Q: What does DFT-LDA give for Sn substituting for Al in Al6Ge5 (space group R-3c) (1 in 24) (remark: doubtful: it includes the strain energy of another functional's geometry)?
A: The ΔE_sub is 0.90 eV.

Task: estimate the r²SCAN+D3(BJ) result for a substitutional Hf impurity at the Ti site in Zr2TiGeO8 (space group #21) (1 in 4) (remark: doubtful: it includes the strain energy of another functional's geometry).
Answer: ΔE_sub -1.36 eV

Task: estimate the mBEEF result for a substitutional In impurity at the Ta site (3-fold site) in hexagonal perovskite Ba5Ta4O15 (1 in 4) (remark: doubtful: it includes the strain energy of another functional's geometry).
Answer: ΔE_sub 8.92 eV

Task: estimate the GGA-PBEsol result for a substitutional Tl impurity at the Ga site in LaPdGaAl (space group #160) (1 in 8).
Answer: ΔE_sub 0.91 eV